Calculated properties

rev-vdW-DF2 predicts that adsorbed silicon atoms on the Al/Cu-terminated η2-CuAl(001) surface, indexed with b < c < a (simulation cell of 1.23 nm² in the surface plane) (remark: not checked against measurements; at best metastable in rev-vdW-DF2) has a ΔE$_{f}$ per adsorbate at 16.2 nm^-2 vs. SiH$_{4}$(g) and H$_{2}$(g), mean of 0.02 eV and a ΔE$_{f}$ per adsorbate at 17.0 nm^-2 vs. SiH$_{4}$(g) and H$_{2}$(g), mean of 0.04 eV.
optB88-vdW//rev-vdW-DF2 predicts that H$_{2}$* → 2 H* on Al/Ir-terminated IrAl(110) at 8.8 CH$_{3}$ nm⁻² precoverage (simulation cell of 1.02 nm² in the surface plane) (remark: the same calculation in rev-vdW-DF2 missed its lab check on clean surfaces' barriers; the barrier may be too low, as DFT didn't follow the whole path) has an E$_{a}$ from the adsorbed reactant of 1.45 eV, an activation barrier for the back reaction starting from separately adsorbed products of 1.95 eV and a transition-state level on the energy profile, with the gas-phase reactant as zero of 1.37 eV.
HSE06 predicts that the point defect Pd$_{In}$ in ordered In$_{0.125}$Al$_{0.875}$N [Cm] (chemically ordered alloy) (remark: less sure for a partly filled d or f shell; the host's gap may be too narrow) has a (0/+1) defect level above the top of the valence band of 1.05 eV, a (0/+1) defect level below the bottom of the conduction band of 3.49 eV, a (-1/0) defect level above the top of the valence band of 2.54 eV, a (-1/0) defect level below the bottom of the conduction band of 2.00 eV, a (-2/-1) defect level above the top of the valence band of 3.44 eV and a (-2/-1) defect level below the bottom of the conduction band of 1.10 eV.
r²SCAN with HSE06 band edges predicts that Bi on La's site in rhombohedral LaAlO3 [R-3c] (with the pure elements as reservoirs) (remark: not checked against measurements) has an energy of defect formation with the Fermi level at the gap centre of 6.95 eV and a ground-state defect charge for E$_{F}$ − E$_{V}$ = E$_{g}$/2 of 0.00 e.
HISS gives a Ga vacancy near the interface of SiO2 on the polar faces of Al0.25Ga0.75N (5.8 Å into the Al0.25Ga0.75N from interface 1, the metal face, (0001), of Al0.25Ga0.75N against SiO2, at a site bonded to 4 N) (remark: one site in one model; the defect moves or rebonds away from this site; includes a wider rearrangement of the stack; not converged with the cell's size; an unsure charge correction; the same calculation in HSE06 missed its lab check) a +4/+3 CTL relative to the Al$_{0.25}$Ga$_{0.75}$N VBM of 0.76 eV and a +3/0 CTL relative to the Al$_{0.25}$Ga$_{0.75}$N VBM of 1.21 eV.
r²SCAN on HSE06 geometries gives the Ga$_{Si}$–B$_{C}$ complex in 4H-SiC [P6$_{3}$mc] (4H polytype, charge -1, spin 1/2, on the hexagonal site of Si and the quasi-cubic site of C, about Cs symmetry, nucleus: Si with 3 C at 1.89 to 1.90 Å and 1 B at 1.91 Å, 1.91 Å from the atom with the most spin, mean of 2 alike) (remark: the isotropic part lacks core polarization) an A$_{iso}$(²⁹Si) of 16.1 MHz and an A$_{dip}$(²⁹Si) (A∥ = A$_{iso}$ + 2A_dip) of -2.11 MHz.
r²SCAN predicts that interstitial Y in amorphous Ni$_{60}$Nb$_{40}$ (largest interstitial voids as initial sites, relaxed, arithmetic mean over sites) (remark: a learned potential made the glass) has a Bader charge of Y at rest of 1.45 e, a Bader volume of Y at rest of 13.8 Å3, a magnetic moment on Y at its relaxed site of 0 Bohr magnetons and a relaxed NN distance around Y of 2.58 Å.
r²SCAN gives P trapped at a vacancy of Si in IrSi [Pnma] (P adjacent to 6 Ir and 2 Si, including the cost of creating the vacancy, PH$_{3}$ as P source with H$_{2}$ as by-product, elemental reservoir for the removed Si) (remark: not checked against measurements) a solution energy without ZPE correction of 0.32 eV and a zero-point-corrected energy of solution ΔE$_{sol}$ of 0.14 eV.
RPBE//rev-vdW-DF2 predicts that the reaction CH3CH2I* → CH2CH2I* + H* on Ir(111) precovered with 3.1 acac per nm² (1.61 nm² cell, acac: acetylacetonate) (remark: the layer has a lower arrangement that the search missed; the barrier may be too high, as the path starts above the reactants' lowest state; the layer rearranges into a higher form than its reference, and a lower one may exist; the search may have missed a lower arrangement of the layer) has a transition-state level on the energy profile, with the gas-phase reactant as zero of 2.55 eV.
binary-encounter-Bethe (BEB) theory on Hartree-Fock orbitals with an ωB97M-V threshold predicts that gaseous NbCl5(NCMe) (name: (acetonitrile)pentachloroniobium) (remark: not checked against measurements) has a Maxwellian EII rate coefficient at kT_e = 2 eV of 3.9e-16 m³/s, a Maxwellian EII rate coefficient at kT_e = 3 eV of 3.9e-15 m³/s, a Maxwellian EII rate coefficient at kT_e = 5 eV of 2.9e-14 m³/s and a Maxwellian EII rate coefficient at kT_e = 10 eV of 1.6e-13 m³/s.
HSE06 gives Si self-diffusion in bulk diamond-cubic Si (charge 0) (remark: not checked against measurements; not relaxed in its magnetic state) a Si vacancy formation energy of 4.25 eV.
optB88-vdW on rev-vdW-DF2 geometries gives an ordered monolayer of the sulfonic acid C6H6O3S (R-SO3H → RSO3* + H*, R = phenyl, H* on a surface anion) on bare β-Ga$_{2}$O$_{3}$(010) (remark: this kind of calculation missed its lab check) a most favourable monolayer density in terms of energy per molecule (of 1.46, 2.91 and 4.37) of 1.46 molecules/nm².